Computed values

1. bixbyite In2O3, Ni(In) center, S6-symmetric In site, charge -1, 2 unpaired electrons: DFT-r2SCAN off-centre shift of nickel relative to the lattice site 0.00 Å